At the DFT (r2SCAN) level, Ta2CuAu in P4mm shows a hyperbolic bandwidth of 0.00 eV and a mean ε2 over 800–2500 nm (interband only, no Drude term) of 28.
According to DFT (r2SCAN), Mg<sub>5</sub>RhAg in P4/mmm has a hyperbolic bandwidth of 0.00 eV and a mean ε2 over 800–2500 nm (interband only, no Drude term) of 38.
According to DFT (r2SCAN), Zr<sub>2</sub>Ga<sub>3</sub>Al<sub>3</sub> in Pmmm has a hyperbolic bandwidth of 0.00 eV and a mean ε2 over 800–2500 nm (interband only, no Drude term) of 35.
According to DFT (r2SCAN), Y<sub>2</sub>PdZn<sub>16</sub> in R3m has a hyperbolic bandwidth of 0.00 eV and a mean ε2 over 800–2500 nm (interband only, no Drude term) of 51.
At the DFT (r2SCAN) level, YPd<sub>2</sub>Au<sub>3</sub> in Imm2 shows a hyperbolic bandwidth of 0.00 eV and a mean ε2 over 800–2500 nm (interband only, no Drude term) of 36.
According to DFT (r2SCAN), Sc<sub>3</sub>Ni<sub>2</sub>Zn<sub>4</sub> in C2/m has a hyperbolic bandwidth of 0.00 eV and a mean ε2 over 800–2500 nm (interband only, no Drude term) of 46.
At the DFT (r2SCAN) level, Ca<sub>2</sub>PtCu in P2<sub>1</sub>/m shows a hyperbolic bandwidth of 0.00 eV and a mean ε2 over 800–2500 nm (interband only, no Drude term) of 21.
At the r2SCAN+rVV10 level, BaCoZnP in P4/nmm shows a hyperbolic bandwidth of 0.00 eV and a mean ε2 over 800–2500 nm (interband only, no Drude term) of 28.
At the r2SCAN+rVV10 level, InSn2Sb3 in I4/mmm shows a hyperbolic bandwidth of 0.00 eV and a mean ε2 over 800–2500 nm (interband only, no Drude term) of 53.
According to DFT (r2SCAN), Mn<sub>2</sub>Ni<sub>3</sub>Ir<sub>3</sub> in Pmmm has a hyperbolic bandwidth of 0.00 eV and a mean ε2 over 800–2500 nm (interband only, no Drude term) of 65.
According to DFT (r2SCAN), Co<sub>3</sub>Ge in P6<sub>3</sub>/mmc has a hyperbolic bandwidth of 0.00 eV and a mean ε2 over 800–2500 nm (interband only, no Drude term) of 45.
According to r2SCAN+rVV10, La4S3 in R-3m has a hyperbolic bandwidth of 0.00 eV and a mean ε2 over 800–2500 nm (interband only, no Drude term) of 31.
At the DFT (r2SCAN) level, Mg<sub>2</sub>Ni<sub>3</sub>Ga<sub>2</sub> in R-3m shows a hyperbolic bandwidth of 0.00 eV and a mean ε2 over 800–2500 nm (interband only, no Drude term) of 34.
At the DFT (r2SCAN) level, ScAl in Pbam shows a hyperbolic bandwidth of 0.00 eV and a mean ε2 over 800–2500 nm (interband only, no Drude term) of 31.
At the DFT (r2SCAN) level, BaNi2Ge in R-3m shows a hyperbolic bandwidth of 0.79 eV and a mean ε2 over 800–2500 nm (interband only, no Drude term) of 11.
At the DFT (r2SCAN) level, YNiSi in P-6m2 shows a hyperbolic bandwidth of 0.25 eV and a mean ε2 over 800–2500 nm (interband only, no Drude term) of 27.
At the DFT (r2SCAN) level, InGa2Sn2 in P4/mbm shows a hyperbolic bandwidth of 0.00 eV and a mean ε2 over 800–2500 nm (interband only, no Drude term) of 82.
According to DFT (r2SCAN), YPtAl<sub>11</sub> in C2/m has a hyperbolic bandwidth of 0.00 eV and a mean ε2 over 800–2500 nm (interband only, no Drude term) of 88.
According to DFT (r2SCAN), MnRh<sub>5</sub>In<sub>4</sub> in P4/mmm has a hyperbolic bandwidth of 0.00 eV and a mean ε2 over 800–2500 nm (interband only, no Drude term) of 29.
At the DFT (r2SCAN) level, FeNi<sub>2</sub>Cu in I4/mmm shows a hyperbolic bandwidth of 0.00 eV and a mean ε2 over 800–2500 nm (interband only, no Drude term) of 29.
According to DFT (r2SCAN), Sc<sub>5</sub>CuAg<sub>4</sub> in P4/mmm has a hyperbolic bandwidth of 0.00 eV and a mean ε2 over 800–2500 nm (interband only, no Drude term) of 17.
According to DFT (r2SCAN), La4Pd3Sn in Pmm2 has a hyperbolic bandwidth of 0.00 eV and a mean ε2 over 800–2500 nm (interband only, no Drude term) of 31.
According to DFT (r2SCAN), SrPt2Ga2 in I4/mmm has a hyperbolic bandwidth of 0.00 eV and a mean ε2 over 800–2500 nm (interband only, no Drude term) of 37.
According to DFT (r2SCAN), BaCuZn in P-6m2 has a hyperbolic bandwidth of 0.00 eV and a mean ε2 over 800–2500 nm (interband only, no Drude term) of 30.
According to DFT (r2SCAN), Y3Au2Ga7 in Cmmm has a hyperbolic bandwidth of 0.00 eV and a mean ε2 over 800–2500 nm (interband only, no Drude term) of 38.
According to DFT (r2SCAN), Mg<sub>2</sub>ZnGa<sub>3</sub> in Cm has a hyperbolic bandwidth of 0.00 eV and a mean ε2 over 800–2500 nm (interband only, no Drude term) of 26.
According to DFT (r2SCAN), NaSi<sub>6</sub> in Cmcm has a hyperbolic bandwidth of 0.47 eV and a mean ε2 over 800–2500 nm (interband only, no Drude term) of 13.
At the DFT (r2SCAN) level, Sr<sub>2</sub>MgSn<sub>8</sub> in P4/mmm shows a hyperbolic bandwidth of 0.00 eV and a mean ε2 over 800–2500 nm (interband only, no Drude term) of 63.
According to DFT (r2SCAN), BaScMg<sub>2</sub> in P4/mmm has a hyperbolic bandwidth of 0.00 eV and a mean ε2 over 800–2500 nm (interband only, no Drude term) of 32.
According to DFT (r2SCAN), Sr<sub>3</sub>Ag<sub>4</sub>Ge<sub>2</sub> in C2/m has a hyperbolic bandwidth of 0.42 eV and a mean ε2 over 800–2500 nm (interband only, no Drude term) of 28.
According to DFT (r2SCAN), La<sub>2</sub>PtCuSi<sub>4</sub> in Amm2 has a hyperbolic bandwidth of 0.00 eV and a mean ε2 over 800–2500 nm (interband only, no Drude term) of 38.
At the DFT (r2SCAN) level, Ca2Ir3PtSn4 in P-4m2 shows a hyperbolic bandwidth of 0.00 eV and a mean ε2 over 800–2500 nm (interband only, no Drude term) of 46.